Simulation summary

At the r²SCAN level, a neutral Se-on-Te antisite (next to 3 Ge) in Sn2Ge3Se2Te3 (R3m) (40-atom cell, from the pure elements) shows a defect formation energy of -0.2 eV.
At the GGA-PBEsol level, a neutral Ir vacancy in IrCo5Al2 (Amm2) (32-atom cell, from the pure elements) (remark: doubtful: the cells may differ in a second way, such as a distortion that only some of them made, so their differences needn't come from the stated change) shows a defect formation energy of 1.8 eV.